Mg2NiO4 (space group Cmmm)
functional: hybrid DFT (HSE06)
theoretical direct gap Eg^dir: 3.27 eV

Nd2O3(0001)/PbTi3O7(001) stack
functional: r2SCAN+rVV10 with HSE06 band edges
remark: 4f levels left out
Ev(Nd2O3) - Ev(PbTi3O7): 0.409 eV
Ec(Nd2O3) - Ec(PbTi3O7): 2.40 eV

TaNiB (space group P-62m)
functional: DFT (r2SCAN)
misfit strain for the best symmetry-preserving match to GaN(0001): 6.1 %
area of the smallest interface cell matching the GaN(0001) substrate to within 2%: 246 Å²
lattice mismatch strain with GaN(0001) for the best simple match that retains symmetry: 6.1 %
strain ε at the optimal simple lattice match with GaN(0001): 6.1 %

CdTe(100) on top of CuNbO3(110)
functional: r2SCAN+rVV10
work per unit area to separate the interface into two free surfaces: 0.599 J m-2
shortest film–substrate distance: 2.28 Å
potential step due to the interface dipole: -0.600 eV

Ta8CoSi3 (space group P422)
functional: DFT (PBEsol)
magnetization M: 0.00 μB/atom

Si(110)/Cu2GeSe3(010) stack
functional: r2SCAN+rVV10 with HSE06 band edges
Ev(Si) - Ev(Cu2GeSe3): -0.412 eV
Ec(Si) - Ec(Cu2GeSe3): 0.220 eV

Hf2Ni (space group I4/mcm)
functional: DFT (PBEsol)
enthalpy of formation: -0.35 eV/atom

V2O5(001) on top of GaS(0001)
functional: r2SCAN+rVV10
work per unit area to separate the interface into two free surfaces: 0.214 J m-2
shortest film–substrate distance: 3.10 Å
potential step due to the interface dipole: 1.43 eV

Co2MnSi(110) on top of NaCl(110)
functional: r2SCAN+rVV10
shortest film–substrate distance: 2.53 Å
potential step due to the interface dipole: 1.60 eV

Pm-3n W(110) on Pm-3n Nb3Au(110), fit 3
functional: r2SCAN+rVV10
work per unit area to separate the interface into two free surfaces: 7.17 J m-2
shortest film–substrate distance: 2.56 Å
Φ(W) − Φ(Nb3Au): 0.516 eV

Fe5Co4Al (space group P4/mmm), compare: mixture
functional: DFT (PBEsol)
GGA-PBEsol bandgap Eg: 0.00 eV

LaPt/amorphous HfO2 gate stack
functional: DFT (r2SCAN)
remark: a learned potential made the glass; this method failed a lab check: effective work function on HfO₂
effective work function: 3.37 eV

Fm-3m Pt(110) on P21/c LaTaO4(100)
functional: r2SCAN+rVV10
remark: this method failed a lab check: work of separation
work per unit area to separate the interface into two free surfaces: 1.75 J m-2

LaCu2(10-11) on top of FeSi(100)
functional: r2SCAN+rVV10
remark: this method failed a lab check: work of separation
work per unit area to separate the interface into two free surfaces: 3.01 J m-2

ZnF2(101) on top of MgF2(101), fit 3
functional: r2SCAN+rVV10
work per unit area to separate the interface into two free surfaces: 1.81 J m-2
shortest film–substrate distance: 1.98 Å
potential step due to the interface dipole: 0.0835 eV

In(101) on top of InSiTe3(0001)
functional: r2SCAN+rVV10
remark: this method failed a lab check: work of separation
work per unit area to separate the interface into two free surfaces: 0.456 J m-2

SiO2(001) (I-42d)/BaS3(001) stack
functional: r2SCAN+rVV10 with HSE06 band edges
Ev(SiO2) - Ev(BaS3): -3.78 eV
Ec(SiO2) - Ec(BaS3): 1.60 eV

CaF2(110) on top of CuAlS2(101), fit 2
functional: r2SCAN+rVV10
work per unit area to separate the interface into two free surfaces: 0.926 J m-2
shortest film–substrate distance: 1.74 Å
potential step due to the interface dipole: -3.38 eV

MoC(10-10)/InSe(0001) (P-6m2) Schottky contact
functional: r2SCAN+rVV10 with HSE06 band edges
remark: this method failed a lab check: a barrier's change between two metals on one substrate
n-SBH: 0.508 eV
p-SBH: 0.593 eV

Ni3Al/amorphous HfO2 gate stack
functional: DFT (r2SCAN)
remark: a learned potential made the glass
vacuum work function of the separated metal slab: 4.33 eV
unrelaxed Wad: 2.05 J m-2

Er(0001) on top of Tm(0001)
functional: r2SCAN+rVV10
work per unit area to separate the interface into two free surfaces: 2.75 J m-2
shortest film–substrate distance: 3.44 Å
Φ(Er) − Φ(Tm): -0.0121 eV

Fm-3m NaCl(100) on P42/nmc HfO2(001)
functional: r2SCAN+rVV10 with HSE06 band edges
Ev(NaCl) - Ev(HfO2): 1.00 eV
Ec(NaCl) - Ec(HfO2): 1.38 eV

ZnS (space group Pbam)
functional: DFT (r2SCAN)
theoretical density: 4.09 g/cc
energy relative to competing phases: 17 meV per atom
cohesive energy of the solid: 3.18 eV/atom
experiment: ZnS (phase not stated): cohesive energy = 145 kcal/mol (thermochemical cycle); ZnS (wurtzite, P63mc): density = 4.03 g/cm³

amorphous Al0.7Si0.3O0.37N0.86/4H-SiC heterojunction
functional: DFT (r2SCAN)
remark: a learned potential made the glass
insulator density: 2.85 g/cc
ion-clamped dielectric constant of the insulator: 3.59

Co(0001)–SrMoO4(112) (scheelite structure) interface
functional: r2SCAN+rVV10
remark: this method failed a lab check: a work of adhesion's change between two substrates
reversible work per unit area to separate the interface into two free surfaces: 0.890 J m-2
min(W_sep, 2γ_metal): 0.889 J m-2
contact angle θ: 131 degrees

LiBr(100) on top of Bi2Te3(0001)
functional: r2SCAN+rVV10
work per unit area to separate the interface into two free surfaces: 0.232 J m-2
shortest film–substrate distance: 3.40 Å
potential step due to the interface dipole: 0.232 eV

Hf3Ta5C4 (space group Pmc2_1)
functional: DFT (r2SCAN)
magnetization M: 0.00 μB/atom

Ni3Se2(10-11) on top of SnF4(001)
functional: r2SCAN+rVV10
shortest film–substrate distance: 2.07 Å
potential step due to the interface dipole: -2.33 eV

InGaSb2(100) [zincblende (110)] on top of AlInP2(112) [zincblende (110)]
functional: r2SCAN+rVV10
work per unit area to separate the interface into two free surfaces: 0.835 J m-2
shortest film–substrate distance: 2.30 Å
potential step due to the interface dipole: -0.454 eV

hexagonal Co(0001) on top of ZnO(0001)A
functional: r2SCAN+rVV10
shortest film–substrate distance: 1.91 Å
potential step due to the interface dipole: -0.341 eV

GaAs(100) on top of HoN(100)
functional: r2SCAN+rVV10
work per unit area to separate the interface into two free surfaces: 1.21 J m-2
shortest film–substrate distance: 1.98 Å
potential step due to the interface dipole: 1.68 eV

Sc3MgO (space group Pm-3m)
functional: DFT (r2SCAN)
energy released on reaction with solid magnesium: 0.02 eV per Mg atom
relative mass increase Δm/m0 for the first Mg uptake step: 83.2 %